{"formula": "BaGaAsF", "sg": "P4/nmm, #129", "xc": "r²SCAN", "ωp [eV]": 4.48, "r.m.s. Fermi speed [×10⁵ m/s]": 10.3, "bulk resistivity × electron mean free path [×10⁻¹⁶ Ω m²]": 28.3, "minimum plasma frequency [eV]": 0.36, "ωp,max [eV]": 5.49, "resistivity × MFP along the best axis [×10⁻¹⁶ Ω m²]": 19.1}
{"formula": "Ca6Ga5Al", "sg": "Cmmm", "xc": "r²SCAN", "ωp [eV]": 5.90, "r.m.s. Fermi speed [×10⁵ m/s]": 8.71, "bulk resistivity × electron mean free path [×10⁻¹⁶ Ω m²]": 12.7, "minimum plasma frequency [eV]": 5.67, "ωp,max [eV]": 6.08, "resistivity × MFP along the best axis [×10⁻¹⁶ Ω m²]": 12.0}
{"formula": "Ag2Au9Zn4 intermetallic", "sg": "P-3m1, #164", "xc": "r²SCAN", "ωp [eV]": 6.98, "r.m.s. Fermi speed [×10⁵ m/s]": 10.7, "bulk resistivity × electron mean free path [×10⁻¹⁶ Ω m²]": 11.3, "minimum plasma frequency [eV]": 6.35, "ωp,max [eV]": 7.27, "resistivity × MFP along the best axis [×10⁻¹⁶ Ω m²]": 10.7}
{"formula": "Sc5Ge2Bi", "sg": "I4/mcm, #140", "xc": "r²SCAN", "ωp [eV]": 1.69, "r.m.s. Fermi speed [×10⁵ m/s]": 1.82, "bulk resistivity × electron mean free path [×10⁻¹⁶ Ω m²]": 34.8, "minimum plasma frequency [eV]": 1.68, "ωp,max [eV]": 1.71, "resistivity × MFP along the best axis [×10⁻¹⁶ Ω m²]": 33.2}
{"formula": "AuZn intermetallic", "sg": "P2/m, #10", "xc": "r²SCAN", "ωp [eV]": 9.10, "r.m.s. Fermi speed [×10⁵ m/s]": 14.8, "bulk resistivity × electron mean free path [×10⁻¹⁶ Ω m²]": 8.98, "minimum plasma frequency [eV]": 8.94, "ωp,max [eV]": 9.33, "resistivity × MFP along the best axis [×10⁻¹⁶ Ω m²]": 8.65}
{"formula": "LaCuSn3 intermetallic", "sg": "Cmmm, #65", "xc": "r²SCAN", "ωp [eV]": 3.09, "r.m.s. Fermi speed [×10⁵ m/s]": 5.21, "bulk resistivity × electron mean free path [×10⁻¹⁶ Ω m²]": 30.4, "minimum plasma frequency [eV]": 2.03, "ωp,max [eV]": 3.51, "resistivity × MFP along the best axis [×10⁻¹⁶ Ω m²]": 25.3}
{"formula": "HfSnAs2", "sg": "P-6m2", "xc": "r²SCAN", "ωp [eV]": 2.63, "r.m.s. Fermi speed [×10⁵ m/s]": 6.13, "bulk resistivity × electron mean free path [×10⁻¹⁶ Ω m²]": 45.3, "minimum plasma frequency [eV]": 0.95, "ωp,max [eV]": 3.15, "resistivity × MFP along the best axis [×10⁻¹⁶ Ω m²]": 31.7}
{"formula": "Sc2Pd9Au intermetallic", "sg": "P4/mmm, #123", "xc": "r²SCAN", "ωp [eV]": 3.58, "r.m.s. Fermi speed [×10⁵ m/s]": 2.86, "bulk resistivity × electron mean free path [×10⁻¹⁶ Ω m²]": 13.8, "minimum plasma frequency [eV]": 2.84, "ωp,max [eV]": 3.90, "resistivity × MFP along the best axis [×10⁻¹⁶ Ω m²]": 12.3}